Simulation summary

| Formula | Case | Theory | Remark | Stiffness matrix element C11 [GPa] | Stiffness matrix element C12 [GPa] | Stiffness matrix element C13 [GPa] | Stiffness matrix element C33 [GPa] | Stiffness matrix element C44 [GPa] |
|---|---|---|---|---|---|---|---|---|
| wurtzite GaN with 16.7% Mg and 16.7% Si on the cation sublattice | (0001) film at +2% biaxial strain, one quasi-random Ga32Mg8Si8N48 cell, single domain | LDA | not checked against measurements | 307 | 103 | 95 | 320 | 96 |
| wurtzite-structure ZnO with 2.08% cation-site occupancy by hafnium and 2.08% charge-compensating metal-site vacancies | stress-free, one quasi-random Zn46HfO48 cell, single domain | HSE06 | not checked against measurements | 201 | 115 | 96 | 189 | 42 |